| compound | case | functional | remark | activation energy E_a with respect to the adsorbed reactant state [eV] | barrier height relative to the separated reactants [eV] | reverse activation energy [eV] |
|---|---|---|---|---|---|---|
| amorphous Si3N4 surface terminated with 4.3 NH2 and 4.3 NH per nm² | etch step (*N)3SiF + HF(g) → (*N)2SiF2 + *NH (HF breaking the Si-N back bond), at the silicon atom that originally has one 1.61 Å Si-F bond and 1.74, 1.74 and 1.75 Å Si-N bonds, losing the 1.75 Å bond, 1.16 nm² per cell | RPBE//r2SCAN+rVV10 | r2SCAN+rVV10 missed its lab check on barriers; its edge-sharing tetrahedra may be unusually reactive; one patch of a glass that a learned potential made; one site of one small amorphous model; the surface is metastable, as it has a lower form | 1.87 | 1.60 | 0.68 |